{"formula": "orthorhombic ZnBePb2Se4", "sg": "Pmmm", "xc": "MACE-MPA-0 (machine-learned potential)", "remark": "without LO-TO splitting", "highest Γ-point phonon frequency [cm-1]": 209}
{"formula": "cubic PtIrMnMg", "sg": "F-43m", "xc": "HSEsol", "remark": "not the ground state; without LO-TO splitting", "highest Γ-point phonon frequency [cm-1]": 326}
{"formula": "tetragonal SnAuCo2", "sg": "P4/mmm", "case": "ε_biax = +1% in the (100) plane", "xc": "DFT (PBEsol)", "remark": "without LO-TO splitting", "highest Γ-point phonon frequency [cm-1]": 233}
{"formula": "Cr3Pb3STe5", "sg": "Cm", "xc": "PET-OMat-S (machine-learned potential)", "remark": "without LO-TO splitting", "highest Γ-point phonon frequency [cm-1]": 234}
{"formula": "orthorhombic V5Nb", "sg": "Cmmm", "xc": "PET-OMAD-S (machine-learned potential)", "remark": "without LO-TO splitting", "highest Γ-point phonon frequency [cm-1]": 271}
{"formula": "hexagonal AlCuPtY3Mg3", "sg": "P-6", "xc": "MACE-MPA-0 (machine-learned potential)", "remark": "without LO-TO splitting", "highest Γ-point phonon frequency [cm-1]": 247}
{"formula": "cubic ZnCa3O", "sg": "Pm-3m", "xc": "DFT (PBEsol)", "remark": "without LO-TO splitting", "highest Γ-point phonon frequency [cm-1]": 277}
{"formula": "Ag4CuAl3", "sg": "P2/m", "xc": "EAM (force field)", "remark": "without LO-TO splitting", "highest Γ-point phonon frequency [cm-1]": 281}
{"formula": "hexagonal GaV3C2", "sg": "P63/mmc", "xc": "PET-OMat-S (machine-learned potential)", "remark": "without LO-TO splitting", "highest Γ-point phonon frequency [cm-1]": 679}
{"formula": "tetragonal Pd4Pt2La2B", "sg": "I4/mmm", "xc": "PET-MAD-S 1.6 (machine-learned potential)", "remark": "without LO-TO splitting", "highest Γ-point phonon frequency [cm-1]": 602}
{"formula": "orthorhombic PbGe10C3", "sg": "Imm2", "xc": "PET-MAD-S 1.6 (machine-learned potential)", "remark": "without LO-TO splitting", "highest Γ-point phonon frequency [cm-1]": 708}
{"formula": "rhombohedral Zn5CdHgO7", "sg": "R3m", "xc": "MACE-MPA-0 (machine-learned potential)", "remark": "without LO-TO splitting", "highest Γ-point phonon frequency [cm-1]": 552}
{"formula": "monoclinic ordered Mg0.1Hg0.1Zn0.8Se0.6Te0.4", "sg": "C2", "xc": "PET-OMat-S (machine-learned potential)", "remark": "without LO-TO splitting", "highest Γ-point phonon frequency [cm-1]": 285}
{"formula": "trigonal GeSeTe", "sg": "P3m1", "xc": "optB88-vdW", "remark": "without LO-TO splitting", "highest Γ-point phonon frequency [cm-1]": 163}
{"formula": "monoclinic ZnPbMg2Te4", "sg": "Cm", "xc": "PET-OMAD-S (machine-learned potential)", "remark": "without LO-TO splitting", "highest Γ-point phonon frequency [cm-1]": 257}
{"formula": "cubic SnInCu", "sg": "F-43m", "xc": "DFT (LDA)", "remark": "without LO-TO splitting", "highest Γ-point phonon frequency [cm-1]": 163}
{"formula": "monoclinic AgAuC4N4", "sg": "P2/c", "xc": "PET-OMAD-S (machine-learned potential)", "remark": "doubtful: it relaxed to a cell whose proportions differ from the given one's by over 8%; without LO-TO splitting", "highest Γ-point phonon frequency [cm-1]": 2237}
{"formula": "trigonal ordered Pb2ZnSe2.5Te0.5", "sg": "P3m1", "xc": "PET-MAD-S 1.6 (machine-learned potential)", "remark": "without LO-TO splitting", "highest Γ-point phonon frequency [cm-1]": 207}
{"formula": "V3MoN2", "sg": "P3m1", "xc": "hybrid DFT (HSE06)", "remark": "without LO-TO splitting", "highest Γ-point phonon frequency [cm-1]": 605}
{"formula": "trigonal TlBaO6I", "sg": "P312", "xc": "MACE-MPA-0 (machine-learned potential)", "remark": "without LO-TO splitting", "highest Γ-point phonon frequency [cm-1]": 629}
{"formula": "tetragonal Pt4ScEu3", "sg": "P4/mmm", "xc": "DFT (PBEsol)", "remark": "without LO-TO splitting", "highest Γ-point phonon frequency [cm-1]": 229}
{"formula": "Fe4Ga3Ge", "sg": "R3", "xc": "MACE-MPA-0 (machine-learned potential)", "remark": "without LO-TO splitting", "highest Γ-point phonon frequency [cm-1]": 267}
{"formula": "WTa5Ti2", "sg": "P-4m2", "xc": "EAM (force field)", "remark": "without LO-TO splitting", "highest Γ-point phonon frequency [cm-1]": 225}
{"formula": "cubic AuLaO3", "sg": "Pm-3m", "xc": "SevenNet-l3i5 (machine-learned potential)", "remark": "without LO-TO splitting", "highest Γ-point phonon frequency [cm-1]": 621}